{"formula": "KMoO3(IO3)", "sg": "P21/c", "xc": "r²SCAN", "average K Bader charge [e]": 0.90, "average Mo Bader charge [e]": 2.79, "average I Bader charge [e]": 2.67, "average O Bader charge [e]": -1.06}
{"formula": "Ca3Pd8Ga", "sg": "No. 160", "xc": "r²SCAN", "formation energy per atom [eV/atom]": -0.6}
{"formula": "LaAgAl", "sg": "Imm2", "xc": "r²SCAN", "B0 [GPa]": 63}
{"formula": "HfCoPt6", "sg": "No. 123", "xc": "r²SCAN", "net magnetization [T]": 0.30, "spin polarization ratio at the Fermi level [%]": -9}
{"formula": "RbCoTiS3", "sg": "No. 11", "xc": "r²SCAN", "calculated electronic band gap [eV]": 0.4}
{"formula": "HfVRu2", "sg": "Fm-3m", "xc": "r²SCAN", "reflectance (λ = 450 nm) [%]": 61, "reflectance (λ = 550 nm) [%]": 59, "reflectance (λ = 633 nm) [%]": 59, "reflectance (λ = 650 nm) [%]": 59}
{"formula": "Ce5Cr2S12", "sg": "No. 12", "xc": "r²SCAN", "worst-axis ρ0λ [×10⁻¹⁶ Ω m²]": 335, "transport spin polarization [%]": 100}
{"formula": "ZrNiSn", "sg": "P63mc", "xc": "r²SCAN", "density of states at the Fermi level [per eV per atom]": 0.17}
{"formula": "Y2Zn2Ge3", "sg": "No. 63", "xc": "r²SCAN", "Y 4d projected DOS at the Fermi level (states/eV per Y atom)": 0.26, "Zn 3d projected DOS at the Fermi level (states/eV per Zn atom)": 0.007, "Ge 4s projected DOS at the Fermi level (states/eV per Ge atom)": 0.019, "Ge 4p projected DOS at the Fermi level (states/eV per Ge atom)": 0.15}
{"formula": "Cr5Pt3", "sg": "No. 65", "xc": "r²SCAN", "ε′(633 nm)": 5.1, "ε2 at 633 nm": 23}
{"formula": "La5Pt3", "sg": "P63/mcm", "xc": "r²SCAN", "Drude plasma frequency [eV]": 2.44, "√⟨v_F²⟩ [×10⁵ m/s]": 2.65, "ρ0 × λ [×10⁻¹⁶ Ω m²]": 24.0, "ħω_p,min [eV]": 2.35, "highest plasma frequency ωp in any direction [eV]": 2.61, "resistivity scaling figure of merit ρλ for the best axis [×10⁻¹⁶ Ω m²]": 18.8}
{"formula": "Mn(C4H4N2)2(SeCN)2", "sg": "C2/m", "xc": "r2SCAN+rVV10", "per-atom electron population of the occupied H(1s) states": 0.6, "band center ε_1s − E_VBM of occupied H states [eV]": -7.26, "per-atom electron population of the occupied Se(4p) states": 4.3, "band center ε_4p − E_VBM of occupied Se states [eV]": -2.01}
{"formula": "ScHf2Ti3", "sg": "No. 189", "xc": "r²SCAN", "absolute value of the nuclear quadrupole coupling constant of hafnium [MHz]": 514, "highest zero-field quadrupole resonance frequency of the Hf nuclei [MHz]": 110, "EFG Vzz (Ti) [×10²¹ V/m²]": 2.50, "Ti quadrupolar asymmetry parameter ηQ": 0.13, "absolute value of the nuclear quadrupole coupling constant of titanium [MHz]": 15.0, "highest zero-field quadrupole resonance frequency of the Ti nuclei [MHz]": 3.20}
{"formula": "Sr4CaYCu4Co2O14", "sg": "No. 12", "xc": "r2SCAN+U", "elastic constant C44 [GPa]": 51.5, "elastic constant C55 [GPa]": 54.2, "elastic constant C66 [GPa]": 70.5, "elastic constant C15 [GPa]": -0.4, "elastic constant C25 [GPa]": 0.6, "elastic constant C35 [GPa]": -0.8}
{"formula": "Ti3PdC2", "sg": "No. 194", "xc": "r²SCAN", "average Ti Bader charge [e]": 1.64, "average Pd Bader charge [e]": -1.07, "average C Bader charge [e]": -1.93}
{"formula": "C8H6BrIN2O3", "sg": "No. 2", "xc": "r2SCAN+rVV10 shifted to the HSE06 gap", "n(589 nm) at 47° from the a axis": 1.63, "refractive index at 589 nm at 19° to the c axis": 2.08, "principal refractive index at 589 nm (34° from b)": 2.27}